At the PBEsol ΔSCF on r2SCAN+rVV10 geometries level, a surface Si atom (bonded to 3 Si, and to O of the adsorbate; 0.3 Å below the adsorbate-free surface's top heavy atom; one of 2 alike) beside reacted MoO2Cl2 (split into ClMoO2 (on Si) and Cl (on Si)) on p(2×2) asymmetric-dimer reconstruction of clean Si(100) (coverage 0.85 per nm²) (remark: its lab check passed, but had no case like this; other products may be lower) shows a core-level Si 2p3/2 binding energy (from the vacuum level of the adsorbate-free surface, calibrated to one measured line) of 105.01 eV and a core-level Si 2p3/2 binding-energy shift (relative to the substrate's own line) of 0.67 eV.

At the r2SCAN ΔSCF on r2SCAN+rVV10 geometries level, a surface Si atom (bonded to 3 Ge, and to F of the adsorbate; 0.5 Å below the adsorbate-free surface's top heavy atom) beside reacted SiF4 (split into F3Si (on Ge) and F (on Si)) on bare Si0.5Ge0.5(100), with buckled dimers (p(2×2)) (coverage 0.82 per nm²) (remark: its lab check passed, but had no case like this; one random arrangement of the alloy; other products may be lower) shows a core-level Si 2p3/2 binding energy (from the vacuum level of the adsorbate-free surface, calibrated to one measured line) of 105.33 eV, a core-level Si 2p3/2 binding-energy shift (relative to the substrate's own line) of 1.12 eV, an initial-state part of the Si 2p3/2 shift (relative to the substrate's own line) of 0.77 eV and a final-state (screening) part of the Si 2p3/2 shift (relative to the substrate's own line) of 0.35 eV.